First-principles data

tetragonal KPd2Si2 (I4/mmm) by DFT-r2SCAN -> formation energy -0.37 eV per atom